Simulation summary

- Ca$_5$Rh$_2$Ag (I4/mcm): r²SCAN bare Drude plasma energy 2.37 eV, lowest-energy plasmon 9.37 eV, −Re(ε)/Im(ε) at a wavelength of 633 nm 0.26, solar absorptance of an opaque sample 41 %, daylight transmission at 10 nm thickness 33 %, spectral width of the indefinite-permittivity range 0.00 eV
- RbGeAt$_3$ (P2$_1$/m): r²SCAN+rVV10 avg. Bader vol. (Rb) 30.7 Å3, avg. Bader vol. (Ge) 24.8 Å3, avg. Bader vol. (At) 53.9 Å3
- MgPtNpO$_6$ (P-31c): r²SCAN V$_{zz}$ at the Mg nucleus 0.00 ×10²¹ V/m², V$_{zz}$ at the O nucleus 11.3 ×10²¹ V/m², O-site field-gradient asymmetry parameter 0.59, absolute value of the nuclear quadrupole coupling constant of oxygen 6.97 MHz, highest O NQR frequency 1.97 MHz
- CuSbOS (Pbcm): r²SCAN + spin-orbit coupling energy separation of the spin-split valence bands 0.00 meV, VB spin-splitting coefficient α 0.00 eV Å, spin-splitting energy ΔE (CB) 0.00 meV, spin-splitting coefficient α for conduction electrons 0.00 eV Å